LiCuClBr in P3m1, (11-20) surface, 9.7 Å film; DFT-HSE06; calculated band-gap energy 3.89 eV